Calculated properties

## Ba3Al2As4 [C2/c, no. 15]
r²SCAN+rVV10 results
Al–As nearest-neighbor distance: 2.49 angstrom
Ba–As nearest-neighbor distance: 3.23 angstrom

## BaCuAl2 [Cmcm, no. 63]
r²SCAN results
average volume per atom: 24 Å^3/atom

## Y2MoRu3 [R-3m, no. 166]
r²SCAN results
volume-normalised absorption cross-section of a small spherical particle in water over 400–700 nm: 10 μm²/μm³
volume-normalised absorption cross-section of a small spherical particle in water over 700–1350 nm: 3.8 μm²/μm³

## MgHf2Al3 [P6_3/mmc, no. 194]
r²SCAN results
Hf 5d projected DOS at the Fermi level (states/eV per Hf atom): 1.14
Al 3p projected DOS at the Fermi level (states/eV per Al atom): 0.13

## Ag3SiCl2F6 [C2/m]
r²SCAN results
unscreened plasma frequency: 1.10 eV
Fermi velocity v_F (rms): 1.56 ×10⁵ m/s
interconnect figure of merit ρλ: 67.8 ×10⁻¹⁶ Ω m²
smallest principal plasma frequency: 0.73 eV
ω_p,max: 1.48 eV
resistivity–mean free path product along the best axis: 40.2 ×10⁻¹⁶ Ω m²

## 2H-SiC [P63mc]
r²SCAN results
rigidity modulus: 201 GPa
Young's modulus: 466 GPa
Poisson's coefficient ν: 0.16
volumetric mass density: 3.22 g/cm3
hydrostatic bulk modulus: 228 GPa
elastic anisotropy index Aᵁ: 0.17
experiment: density = 3.2 g/cm³ (2H wurtzite, single crystal, X-ray density, X-ray diffraction); SiC (phase not stated): shear modulus = 181 GPa (ceramic, 99.99% purity), Poisson's ratio = 0.17 (dense ceramic), bulk modulus = 224 GPa; SiC (α, P63mc): Young's modulus = 410 GPa (ceramic of density 3.10 g/cm3)

## chalcopyrite MgGeSb2
r²SCAN+rVV10 results
in-plane electron effective mass m*_ab: 0.26 m0
conduction-band effective mass along c: 0.25 m0

## KHgBrF2 [P21/m]
r²SCAN+rVV10 shifted to the HSE06 gap results
index of refraction along b at a wavelength of 589 nm: 1.68
index of refraction at 589 nm for light polarized 34° from the c-axis: 1.70
n(589 nm) at 24° from the a axis: 1.90

## Li9Mg3(PO4)4F3 [P63]
r²SCAN results
average volume per atom: 10 Å^3/atom

## Li2NbCl6 [Pnnm, no. 58]
HSE results
highest Nb on-site moment magnitude within atom-centered spheres: 0.65 μB

## Ba8RhAu2Ga [Cmmm, no. 65]
r²SCAN results
EFG tensor eigenvalue V_zz for Rh: -1.60 ×10²¹ V/m²
quadrupole asymmetry parameter for rhodium: 0.74
EFG tensor eigenvalue V_zz for Ga: -6.05 ×10²¹ V/m²
quadrupole asymmetry parameter for gallium: 1
magnitude of the Ga quadrupole coupling constant: 25.0 MHz
highest zero-field quadrupole resonance frequency of the Ga nuclei: 14.4 MHz

## LaMgSb2 [P4/nmm, no. 129]
r²SCAN+rVV10 results
Mg–Sb nearest-neighbor distance: 2.92 angstrom
shortest Sb–Sb distance: 3.15 angstrom
La–Sb nearest-neighbor distance: 3.31 angstrom